Calculated properties

Q: What does GFN1-xTB (tight binding) give for GeSi2N4 [Cc] (-3% uniaxial strain along [001], other dimensions held)?
A: The electron effective mass m* is 0.75 m0.

Q: What does BLYP give for HfSnPb₂O₆ [P4/mmm]?
A: The electron effective mass m* is 0.29 m0.